{"formula": "SiC", "sg": "P63mc", "case": "He in an interstitial site at the Si core of the sessile vacancy-type Frank partial, 4H polytype, b = 1/4[0001], line direction ⟨11-20⟩, fault plane (0001), lowest-energy core found, one defect every 12.3 Å along the line", "xc": "DFT-r2SCAN", "remark": "this method missed its lab check in Si; the clean core has a lower form, which was corrected for", "Eb to the dislocation (Eb > 0 attractive), EF − E_VBM = 0.57 eV [eV]": 1.42, "Eb to the dislocation (Eb > 0 attractive), EF − E_VBM = 1.74 eV [eV]": 1.42}
{"formula": "ZnS", "sg": "F-43m", "case": "interstitial Ag at the core of the 30° Shockley partial dislocation with Zn core atoms, Burgers vector 1/6⟨112⟩, line along ⟨110⟩, glide plane (111), core structure: glide set, unreconstructed, one defect per 15.2 Å of line", "xc": "dielectric-dependent r²SCAN hybrid on r²SCAN geometries", "remark": "the same calculation in r2SCAN missed its lab check in Si; includes the potential of a charged line, which depends on the cell", "dislocation binding energy of the defect with charge +1, positive if attractive [eV]": 0.18}
{"formula": "InP", "sg": "F-43m", "case": "O substituting for P at the In core of a 30° Shockley partial, Burgers vector 1/6⟨112⟩, line along ⟨110⟩, glide plane (111), core structure: glide set, with its core atoms paired along the line, one defect per 16.7 Å of line", "xc": "DFT-r2SCAN", "remark": "this method missed its lab check in Si; includes the potential of a charged line, which depends on the cell", "Eb to the dislocation (Eb > 0 attractive), EF − E_VBM = 0.56 eV [eV]": 0.77, "Eb to the dislocation (Eb > 0 attractive), EF − E_VBM = 1.01 eV [eV]": 0.62}
{"formula": "GaAs", "sg": "F-43m", "case": "Sb substituting for As at the Ga core of the Lomer edge dislocation, Burgers vector 1/2⟨110⟩, line along ⟨110⟩, glide plane (001), core structure: 5/7 ring, one defect per 16.0 Å of line", "xc": "HSE06 on r²SCAN geometries", "remark": "the same calculation in r2SCAN missed its lab check in Si; the crystal between the cell's cores is strongly sheared", "Eb to the dislocation (Eb > 0 attractive), EF − E_VBM = 0.28 eV [eV]": 0.75, "Eb to the dislocation (Eb > 0 attractive), EF − E_VBM = 0.69 eV [eV]": 0.75}
{"formula": "GaP", "sg": "F-43m", "case": "interstitial Li at the P core of the perfect 60° dislocation, Burgers vector 1/2⟨110⟩, line along ⟨110⟩, glide plane (111), core structure: glide set, with a 5/7 ring and a single period, one defect per 15.4 Å of line", "xc": "DFT-r2SCAN", "remark": "this method missed its lab check in Si; includes the potential of a charged line, which depends on the cell", "dislocation binding energy of the defect with charge +1, positive if attractive [eV]": 0.78}
{"formula": "Pd", "sg": "Fm-3m", "case": "Sn_Pd at the 1/2⟨110⟩ edge dislocation, Burgers vector b = 1/2⟨110⟩, ξ = ⟨112⟩, glide on (111), linear defect density of 1 per 9.5 Å", "xc": "RPBE on PBEsol geometries", "remark": "the same calculation in r2SCAN missed its lab check in other metals", "defect–dislocation binding energy, positive for attraction [eV]": 0.12}
{"formula": "BAs", "sg": "F-43m", "case": "Ge_As substitutional defect at a 30° Shockley partial with As core, Burgers vector 1/6⟨112⟩, line along ⟨110⟩, glide plane (111), core structure: glide set, with its core atoms paired along the line, one defect per 13.5 Å of line", "xc": "DFT-r2SCAN", "remark": "this method missed its lab check in Si; the clean dislocation would itself be charged; includes the potential of a charged line, which depends on the cell", "dislocation binding energy of the defect with charge -1, positive if attractive [eV]": 0.75}
{"formula": "Si", "sg": "Fd-3m", "case": "vanadium interstitial at the extrinsic Frank partial, Burgers vector 1/3⟨111⟩, line along ⟨110⟩, fault plane (111), core structure: 5/7 ring, with every atom fourfold, one defect per 15.4 Å of line", "xc": "DFT-r2SCAN", "remark": "this method missed its lab check", "Eb to the dislocation (Eb > 0 attractive), EF − E_VBM = 0.16 eV [eV]": 0.42, "Eb to the dislocation (Eb > 0 attractive), EF − E_VBM = 0.42 eV [eV]": 0.64}
{"formula": "C", "sg": "Fd-3m", "case": "B on an interstitial site at the Shockley partial with a 30° angle between Burgers vector and dislocation line, Burgers vector 1/6⟨112⟩, line along ⟨110⟩, glide plane (111), core structure: glide set, with its core atoms paired along the line, one defect per 10.1 Å of line", "xc": "DFT-r2SCAN", "remark": "this method missed its lab check in Si; the core shifts or is rebuilt, so it depends on the defects' spacing", "Eb to the dislocation (Eb > 0 attractive), EF − E_VBM = 0.07 eV [eV]": 6.35, "Eb to the dislocation (Eb > 0 attractive), EF − E_VBM = 4.16 eV [eV]": 6.62}
{"formula": "Ge", "sg": "Fd-3m", "case": "hafnium replacing germanium at the Shockley partial of 90° character, Burgers vector 1/6⟨112⟩, line along ⟨110⟩, glide plane (111), core structure: glide set, with the double-period reconstruction, one defect per 16.1 Å of line", "xc": "DFT-r2SCAN", "remark": "this method missed its lab check in Si", "Eb to the dislocation (Eb > 0 attractive), EF − E_VBM = 0.02 eV [eV]": 1.30, "Eb to the dislocation (Eb > 0 attractive), EF − E_VBM = 0.24 eV [eV]": 1.30}
{"formula": "Ta", "sg": "Im-3m", "case": "substitutional Nb (Ta site) at the 1/2⟨111⟩ dislocation of screw character, slip vector 1/2⟨111⟩, line sense along ⟨111⟩, one defect per 8.5 Å of dislocation length", "xc": "RPBE on PBEsol geometries", "remark": "the same calculation in r2SCAN missed its lab check; only the best place tried, as it's hardly bound or is repelled", "defect–dislocation binding energy, positive for attraction [eV]": 0.01}
{"formula": "AlN", "sg": "P63mc", "case": "interstitial Li at the threading mixed (a+c) dislocation, Burgers vector 1/3⟨11-23⟩, line along [0001], glide plane (1-100), lowest core structure found, one defect per 10.0 Å of line", "xc": "DFT-r2SCAN", "remark": "this method missed its lab check in Si; the core shifts or is rebuilt, so it depends on the defects' spacing; may not be converged with the cell's size", "binding energy to the dislocation (positive = attractive) for a mid-gap Fermi level, charge state 0 at the core and +1 in the bulk [eV]": 1.85, "dislocation binding energy of the defect with charge +1, positive if attractive [eV]": 1.29}
{"formula": "CdTe", "sg": "F-43m", "case": "Al on Cd's site at the Te core of the Frank partial of interstitial type, Burgers vector b = 1/3⟨111⟩, dislocation line ∥ ⟨110⟩, stacking fault plane (111), most stable core found, defect spacing along the line 18.5 Å", "xc": "HSE06 on r²SCAN geometries", "remark": "the same calculation in r2SCAN missed its lab check in Si; includes the potential of a charged line, which depends on the cell", "dislocation binding energy of the defect with charge +1, positive if attractive [eV]": 0.41}
{"formula": "GaSb", "sg": "F-43m", "case": "S substituting for Sb at the Ga core of a 90° Shockley partial, Burgers vector 1/6⟨112⟩, line along ⟨110⟩, glide plane (111), core structure: glide set, with the double-period reconstruction, one defect per 17.3 Å of line", "xc": "dielectric-dependent r²SCAN hybrid on r²SCAN geometries", "remark": "the same calculation in r2SCAN missed its lab check in Si; includes the potential of a charged line, which depends on the cell; an electronic state is unsure", "dislocation binding energy of the defect with charge +1, positive if attractive [eV]": 0.68}
{"formula": "AlAs", "sg": "F-43m", "case": "interstitial Zn at the core of the 90° Shockley partial dislocation with Al core atoms, Burgers vector 1/6⟨112⟩, line along ⟨110⟩, glide plane (111), core structure: glide set, with the double-period reconstruction, one defect per 16.1 Å of line", "xc": "HSE06 on r²SCAN geometries", "remark": "the same calculation in r2SCAN missed its lab check in Si; includes the potential of a charged line, which depends on the cell", "dislocation binding energy of the defect with charge +2, positive if attractive [eV]": 1.60}